First-principles data

DFT (PBEsol) gives Ga2NAs(11-20) surface (space group R3m, no. 160) (film 3.6 angstroms in thickness) a specific surface energy of 0.25 J/m^2.